Formula & Space group & Method & ρ [g/cm^3] & Energy relative to competing phases [meV/atom] & Crystal binding energy relative to isolated atoms [eV atom⁻¹] & Total DOS at the Fermi energy [per eV per atom] \\
\hline
Ta3Pd6Hg2 & Immm & r²SCAN+rVV10 & 14.59 & 48 & 5.17 & 0.46 \\